Calculated properties

OH-terminated α-cristobalite SiO2(101) with 4.9 single Si-OH groups per nm², band of the O-H stretch of hydrogen-bonded OH bonded to Si (one mode per cell) at the reacting site before the step Y-O-H* + HfCl4 → Y-O-HfCl3* + HCl (earlier: YCp3 binds at O-H and loses Cp as CpH, then H2O replaces the grafted group's Cp with OH, releasing CpH (twice)), A_cell = 1.6 nm² by rev-vdW-DF2 (remark: not checked against measurements; one OH had gained or lost an atom beforehand, which the equation doesn't show) → infrared band strength per cell for out-of-plane polarisation 160 km/mol